Simulation summary

crystal; case; method; remark; O 1s binding energy shift without final-state effects, relative to the O average in the defect-free film [eV]
amorphous In-Ga-Zn-O (In:Ga:Zn = 3:1:2); O atom (neighbours Ga at 1.87 Å (which has 4 O), Zn at 1.97 Å (4 O), In at 2.13 Å (5 O)), defect-free, quenched sample 5; DFT-r2SCAN; "not checked against measurements; a learned potential made the glass"; -0.15